| Compound | Space group | Case | Method | Remark | Result | measured |
|---|---|---|---|---|---|---|
| Ga2In2S3Se | R3m | -1% biaxial strain in the (0001) plane | HLE16 | - | theoretical minimum direct band gap 1.701 eV | - |
| Al2O3 | Cmc21 | +2% biaxial strain in the (001) plane | GGA-PBEsol | - | E(ε) − E(0) 7.404 meV atom⁻¹; average of the two in-plane principal stresses (tension taken as positive) 4.653 GPa | - |
| HgNa2SiS4 | I-42m | -4.5% uniaxial strain along [110] | GGA-PBEsol | without LO-TO splitting | highest phonon wavenumber at q = 0 (without LO–TO splitting) 543 cm⁻¹ | - |
| wurtzite MgTe | - | +0.75% biaxial strain in the (0001) plane | HSE12s | - | theoretical bandgap energy 3.25 eV | unstrained MgTe (β, wurtzite, P63mc): band gap 3.49 eV (direct) |
| AgZnSrBa | F-43m | - | r²SCAN | - | ΔEf -0.18 eV per atom | - |
| Si4Se7S | P3m1 | - | PET-OMat-S+D3(BJ) (machine-learned potential) | - | average volume per atom 21.1 Å³/atom | - |
| La3Ca3AsP2S3 | Cm | - | HISS | - | directionally averaged hole effective mass (harmonic mean) 0.682 m0; arithmetic mean of the Voigt and Reuss shear moduli 41.41 GPa; modulus of elasticity (Hill average) 102.0 GPa; highest Gamma-point phonon wavenumber of the calculated cell 273.3 cm⁻¹; mixing energy relative to CaLaAsS and CaLaPS in the R3m structure 1.028 meV atom⁻¹; Voigt-Reuss-Hill Poisson ratio ν_VRH 0.232 | - |
| β-GaCo | - | +1% uniaxial strain along [001] | GGA-PBEsol | doubtful: the average over energy may be far from the value at the Fermi level itself, and can even change the other way | near-Fermi-level density of states (DOS, window half-width ≈ 0.2 eV) 0.681 states/eV per atom; average Fermi velocity 2.690 10⁵ m/s | - |
| CoTiSi | P4/nmm | at 15 GPa | r²SCAN | without LO-TO splitting | highest phonon wavenumber at q = 0 (without LO–TO splitting) 477 cm⁻¹ | - |
| La3Sr2BaN3O3 | Cm | - | MACE-MPA-0+D3(BJ) (machine-learned potential) | - | ΔEf -2.17 eV per atom | - |
| CaMgIn2I6 | Pm | - | HSE | - | theoretical bandgap energy 2.98 eV | - |
| Y2AgC | R-3m | - | mBEEF | - | near-Fermi-level density of states (DOS, window half-width ≈ 0.2 eV) 0.860 states/eV per atom; average Fermi velocity 3.170 10⁵ m/s | - |
| Zn4MgSe2Te3 | R3m | - | GGA-PBEsol | without LO-TO splitting | highest phonon wavenumber at q = 0 (without LO–TO splitting) 275 cm⁻¹ | - |
| Li2Rb2GeO4 | C2/m | - | GGA-PBEsol | - | directionally averaged hole effective mass (harmonic mean) 1.920 m0; arithmetic mean of the Voigt and Reuss shear moduli 42.52 GPa; modulus of elasticity (Hill average) 106.6 GPa; Voigt-Reuss-Hill Poisson ratio ν_VRH 0.253; speed of sound (longitudinal, polycrystalline) 5.167 km s⁻¹ | - |
| Al2CoTi | P4/mmm | - | mBEEF | - | net spin moment 0.43 μ_B/atom | - |
| Mo3RuC2N2 | P-3m1 | - | optB88-vdW | doubtful: it includes the strain energy of another functional's geometry | ΔEf -0.24 eV per atom | - |
| Au6LiAg | Cmmm | +1.5% uniaxial strain along [010] | BEEF-vdW | - | average volume per atom 18.1 Å³/atom | - |
| Ga2Ir3Sr | P6/mmm | - | rev-vdW-DF2 | - | B0 158 GPa | - |
| Ti2CGe MAX phase | P63/mmc | - | r2SCAN+D3(BJ)-ATM | - | average volume per atom 13.2 Å³/atom | - |
| CsSiS3 | P-1 | on the lattice of CsSiSe3 | HSE | - | theoretical bandgap energy 3.59 eV | - |
| In3AlZnCdO8 | R3m | - | optPBE-vdW | - | average volume per atom 13.0 Å³/atom | - |
| GaZnPdRh | P4mm | - | GGA-PBEsol | - | average volume per atom 13.6 Å³/atom | - |
| Ga4BAs5 | R3m | - | r2SCAN-L | doubtful: it includes the strain energy of another functional's geometry | ΔEf -0.23 eV per atom | - |
| Zr2Mg3 | R-3m | +3% biaxial strain in the (0001) plane | OFR2 | - | near-Fermi-level density of states (DOS, window half-width ≈ 0.2 eV) 0.631 states/eV per atom; E(ε) − E(0) 14.94 meV atom⁻¹; average of the two in-plane principal stresses (tension taken as positive) 3.611 GPa | - |